According to DFT-r2SCAN, an interstitial hydrogen atom ($\mathrm{H_{i}}$) in V$_2$N (space group P$\bar{3}$1m) (another low-energy site, H with 6 V and 2 N neighbors, 1.96 Å from the nearest ideal V lattice position) (remark: not checked against measurements) has a relative energy (above r2SCAN's most stable site, which has H next to 6 V and 2 N; without zero-point energy) of 0.05 eV.
According to RPBE on rescaled r²SCAN geometries, an interstitial boron atom ($\mathrm{B_{i}}$) in TiAl$_3$ (space group I4/mmm) (additional low-energy B_i geometry, neighbors Al ×4 and Ti ×2, nearest perfect-crystal Ti site 1.91 Å away) (remark: not checked against measurements) has a relative energy (above r2SCAN's most stable site, which has B next to 5 Al and 1 Ti; without zero-point energy) of -0.10 eV.
At the RPBE on rescaled r²SCAN geometries level, interstitial C in TaN (space group P-6m2) (another low site, C takes a site of N and pushes that atom out, C next to 6 Ta, host N displaced off the lattice sites, 0.03 Å from the nearest ideal N site) (remark: not checked against measurements) shows a relative energy (above r2SCAN's most stable site, which has C next to 1 N, host N displaced off the lattice sites; without zero-point energy) of -0.03 eV.
According to PBEsol on rescaled r²SCAN geometries, an interstitial hydrogen atom ($\mathrm{H_{i}}$) in TiAlN$_2$ (space group I4$_1$/amd) (alternative low-energy site, H coordinated by 1 N, 1.00 Å from the nearest ideal N position) (remark: not checked against measurements) has a relative energy (above r2SCAN's most stable site, which has H next to 2 Ti and 4 N and 2 Al; without zero-point energy) of 0.12 eV.
At the PBEsol on rescaled r²SCAN geometries level, interstitial H in W2C (space group P-31m) (another low site, H takes a site of C and pushes that atom out, H next to 6 W, host C displaced off the lattice sites, 0.42 Å from the nearest ideal C site) (remark: not checked against measurements) shows a relative energy (above r2SCAN's most stable site, which has H next to 6 W and 2 C; without zero-point energy) of 0.30 eV.
At the r²SCAN+rVV10 on rescaled r²SCAN geometries level, an interstitial hydrogen atom ($\mathrm{H_{i}}$) in Mo$_3$Al (space group Pm$\bar{3}$n) (another low-energy site, H with 3 Mo and 1 Al neighbors, 1.70 Å from the nearest ideal Mo lattice position) (remark: not checked against measurements) shows a relative energy (above r2SCAN's most stable site, which has H next to 3 Mo and 1 Al; without zero-point energy) of 0.17 eV.
According to DFT-r2SCAN, interstitial Cl in AuAl2 (space group Fm-3m) (another low site, Cl next to 2 Al and 2 Au, host Al displaced off the lattice sites, 1.67 Å from the nearest ideal Al site) (remark: not checked against measurements) has a relative energy (above r2SCAN's most stable site, which has Cl next to 4 Al and 1 Au, host Au displaced off the lattice sites; without zero-point energy) of 0.22 eV.
At the RPBE on rescaled r²SCAN geometries level, an interstitial hydrogen atom ($\mathrm{H_{i}}$) in IrSi (space group Pnma) (another low-energy site, H with 3 Ir and 2 Si neighbors, 1.75 Å from the nearest ideal Ir lattice position) (remark: not checked against measurements) shows a relative energy (above r2SCAN's most stable site, which has H next to 2 Ir and 2 Si; without zero-point energy) of 0.02 eV.
According to r²SCAN+rVV10 on rescaled r²SCAN geometries, an interstitial chlorine atom ($\mathrm{Cl_{i}}$) in TiN (space group Fm$\bar{3}$m) (another low-energy configuration, substitutional Cl on the N sublattice with the ejected N left off-lattice, Cl with 6 Ti and 10 N neighbors and 0.13 Å from the closest N site of the perfect crystal) (remark: not checked against measurements; the small cell strains the interstitial, raising its energy) has a relative energy (above r2SCAN's most stable site, which has Cl next to 6 Ti and 6 N, host N displaced off the lattice sites; without zero-point energy) of 0.11 eV.
According to DFT-r2SCAN, an interstitial fluorine atom ($\mathrm{F_{i}}$) in TiSi$_2$ (space group Cmcm) (another low-energy site, F with 1 Si and 2 Ti neighbors, 1.18 Å from the nearest ideal Si lattice position) (remark: not checked against measurements) has a relative energy (above r2SCAN's most stable site, which has F next to 1 Si and 2 Ti; without zero-point energy) of 0.02 eV.
According to r²SCAN+rVV10 on rescaled r²SCAN geometries, an interstitial chlorine atom ($\mathrm{Cl_{i}}$) in PtAl$_2$ (space group Fm$\bar{3}$m) (another low-energy configuration, substitutional Cl on the Al sublattice with the ejected Al left off-lattice, Cl with 4 Pt and 4 Al neighbors and 0.41 Å from the closest Al site of the perfect crystal) (remark: not checked against measurements; a lower, broken-up form of the interstitial isn't counted) has a relative energy (above r2SCAN's most stable site, which has Cl next to 3 Pt and 4 Al, host Al displaced off the lattice sites; without zero-point energy) of 0.03 eV.
At the r²SCAN+rVV10 on rescaled r²SCAN geometries level, interstitial H in Al3Sc (space group Pm-3m) (another low site, H next to 3 Al and 1 Sc, 1.72 Å from the nearest ideal Al site) (remark: not checked against measurements) shows a relative energy (above r2SCAN's most stable site, which has H next to 2 Al and 2 Sc; without zero-point energy) of 0.01 eV.
According to RPBE on rescaled r²SCAN geometries, an interstitial nitrogen atom ($\mathrm{N_{i}}$) in RhAl (space group Pm$\bar{3}$m) (another low-energy site, N with 2 Al and 4 Rh neighbors, 1.49 Å from the nearest ideal Al lattice position) (remark: not checked against measurements) has a relative energy (above r2SCAN's most stable site, which has N next to 2 Rh and 4 Al; without zero-point energy) of 0.02 eV.
According to PBEsol on rescaled r²SCAN geometries, an interstitial fluorine atom ($\mathrm{F_{i}}$) in NiSi (space group Pnma) (another low site, F takes a site of Si and pushes that atom out, F next to 1 Si and 2 Ni, host Si displaced off the lattice sites, 0.64 Å from the nearest ideal Si site) (remark: not checked against measurements) has a relative energy (above r2SCAN's most stable site, which has F next to 1 Si and 2 Ni, host Si displaced off the lattice sites; without zero-point energy) of 0.18 eV.
According to r²SCAN+rVV10 on rescaled r²SCAN geometries, an interstitial boron atom ($\mathrm{B_{i}}$) in RhSi (space group Pnma) (another low-energy site, B with 3 Rh and 4 Si neighbors, 1.66 Å from the nearest ideal Rh lattice position) (remark: not checked against measurements) has a relative energy (above r2SCAN's most stable site, which has B next to 4 Si and 5 Rh; without zero-point energy) of 0.15 eV.
At the RPBE on rescaled r²SCAN geometries level, an interstitial hydrogen atom ($\mathrm{H_{i}}$) in MoN (space group Pnma) (alternative low-energy site, H coordinated by 1 N, 1.08 Å from the nearest ideal N position) (remark: not checked against measurements) shows a relative energy (above r2SCAN's most stable site, which has H next to 3 Mo and 4 N; without zero-point energy) of 0.32 eV.